Computed values

r²SCAN predicts that a neutral native K interstitial in KGeF3 in P21/m, monoclinic (30-atom simulation cell) has a total magnetization of the cell of 0.999 μ_B and a largest local magnetic moment (spin contribution) of 0.081 μ_B.
SevenNet-0 (machine-learned potential) predicts that the (010) surface of Na2TiNi2S4 in C2/m (7.0 Å film) has a surface formation energy of 0.49 J/m².
HSE gives the (11-20) surface plane of Sr2Ag6Sn in P-3m1, trigonal (11.9 Å thick) an electronic DOS in a window of about ±0.2 eV centered on the Fermi energy of 0.315 states/eV per atom.
HSE predicts that the (010) surface of Zn2SnAs3 in Cc (6.1 Å film) has a work function φ of 5.75 eV.
r²SCAN gives a neutral N vacancy (next to 6 Cr) in Mo3Cr2N5 in P-6m2, hexagonal (relative to the pure elements, supercell of 40 atoms) an E_form of 0.78 eV.
MGGAC predicts that a thin (0001)-oriented layer of Sc3Zr (~8 Å thick, outermost Sc replaced by Y) has an electronic DOS in a window of about ±0.2 eV centered on the Fermi energy of 1.286 states/eV per atom.
HSE predicts that the (110) surface of Ta5Mo4Pt in P4/mmm (9.1 Å film) (remark: doubtful: it includes the strain energy of another functional's geometry) has a surface formation energy of 2.79 J/m².
HSE03 predicts that the (001) surface of Ti2TaSi6 in C222 (6.5 Å film) has an electronic DOS in a window of about ±0.2 eV centered on the Fermi energy of 0.750 states/eV per atom.
rMS-RPBEl gives the (010) surface plane of NpPt in Cmcm, orthorhombic (20.6 Å thick) a total magnetic moment per atom of 1.99 μB per atom.
LDA predicts that a neutral Al vacancy (next to 4 Ag and 8 Al) in Ag3Al5 in P2/m, monoclinic (32-atom supercell, Ag-rich conditions) (remark: doubtful: it includes the strain energy of another functional's geometry) has an E_form of 0.78 eV.
DD-r2SCANH gives a neutral Ga-on-Y antisite in Y2ScGaN4 in C2/m (32-atom cell) a computed largest E_g near the Fermi energy of 2.149 eV and a computed energy of the lowest unoccupied state relative to the highest occupied state of 2.149 eV.
HSE predicts that a neutral O interstitial defect in CaNi8 in I4/mmm, tetragonal (27-atom simulation cell) has a total magnetization of the cell of 17.67 μ_B and a largest local magnetic moment (spin contribution) of 0.992 μ_B.
N12 predicts that a (100) film of PdNi4 (about 7 Å thick ({211} on the underlying cubic axes)) has an electronic DOS in a window of about ±0.2 eV centered on the Fermi energy of 1.727 states/eV per atom, a spin polarisation near the Fermi level of -79.17 % and a largest local magnetic moment (spin contribution) of 0.689 μ_B.
HSE predicts that the (010) surface of Sr2Ir2CuSi3 in Amm2 (4.2 Å film) has a computed bandgap of 0.00 eV.
r²SCAN predicts that substitutional Ga on the In site in Sc3Ni8In in R3m, rhombohedral (substituted fraction x = 1/4) has a cell parameter a of 4.825 Å, a c-axis length of 23.70 Å, a ⟨d_NN⟩ (dopant site, 16-fold coordination) of 2.831 Å and a ΔV_atom/V_atom of -0.677 %.
HSE gives substitutional Sb on the Sn site (site 1 of 4) in Sn4GeS4Se in Cm, monoclinic (substituted fraction x = 1/12) a computed energy of the lowest unoccupied state relative to the highest occupied state of 0.000 eV.
r²SCAN gives Pb substituting for Al (next to 8 Al and 4 Cu) in CuAl7 in Cm (1 in 42) a cell parameter a of 5.586 Å, a lattice parameter b of 18.41 Å, a c-axis length of 2.820 Å, a ⟨d_NN⟩ (dopant site, 12-fold coordination) of 2.930 Å and a ΔV_atom/V_atom of 2.045 %.
r²SCAN predicts that La4Co2SiGe3 in Cm, monoclinic has an electronic DOS in a window of about ±0.4 eV centered on the Fermi energy of 0.751 states/eV per atom and a ΔH_mix relative to La2CoGe2 (C2/m) and La2CoSi2 (C2/m) of -8.321 meV per atom.
SevenNet-l3i5 (machine-learned potential) gives a neutral native N interstitial in In6NP5 in Pmm2, orthorhombic (relative to the pure elements, supercell of 24 atoms) an E_form of 1.32 eV.
GGA-PBEsol gives substitutional Cr on the Mg site in zincblende magnesium selenide (with 12.5% chromium) a computed largest E_g near the Fermi energy of 0.823 eV and a computed energy of the lowest unoccupied state relative to the highest occupied state of 0.000 eV. In the lab, undoped MgSe (zinc blende, F-43m) shows a band gap of 4.05 eV (300 K).
SOGGA gives a neutral N interstitial defect in YTe2 in P4/nmm, tetragonal (24-atom simulation cell) (remark: doubtful) an electronic DOS in a window of about ±0.4 eV centered on the Fermi energy of 0.408 states/eV per atom.
SCAN predicts that the (100) surface plane of Ba2HgAsSb in P21/m, monoclinic (15.3 Å thick) (remark: doubtful: it includes the strain energy of another functional's geometry) has a surface formation energy of 0.31 J/m².
PET-OMat-S (machine-learned potential) predicts that the (100) surface plane of Si2CSn in Fmm2, orthorhombic (16.5 Å thick) has a surface formation energy of 0.92 J/m².
r²SCAN predicts that the (110) surface of MoPt in Pmma (5.8 Å film) has a work function φ of 4.62 eV.
r²SCAN predicts that the (100) surface plane of Ru3Ga2Al in Cmmm, orthorhombic (6.3 Å thick) has an electronic DOS in a window of about ±0.2 eV centered on the Fermi energy of 0.948 states/eV per atom.
r2SCAN+SOC gives Ra2LuMoO6 in Fm-3m an electronic DOS in a window of about ±0.4 eV centered on the Fermi energy of 0.416 states/eV per atom.
r²SCAN gives the (101) surface of Hf3RhCo2 in P4/mmm (11.9 Å film) a surface formation energy of 2.39 J/m².
r²SCAN gives substitutional Re on the Ag site in chalcopyrite silver aluminium telluride (substituted fraction x = 1/8) an energy of substitution of 4.61 eV.
PET-MAD-S 1.6 (machine-learned potential) gives the (100) surface plane of Pd2In3 in P4/mbm, tetragonal (3.6 Å thick) a surface formation energy of 1.06 J/m².
HSE predicts that the (101) surface plane of YB4 (yttrium tetraboride) in P4/mbm, tetragonal (6.9 Å thick) (remark: doubtful: it includes the strain energy of another functional's geometry) has a surface formation energy of 2.45 J/m².
optPBE-vdW predicts that Hf2S in P63/mmc has an electronic DOS in a window of about ±0.4 eV centered on the Fermi energy of 0.469 states/eV per atom.
r²SCAN gives Ca5Pd2 in C2/c, monoclinic a minimum nearest-neighbour distance of 2.910 Å.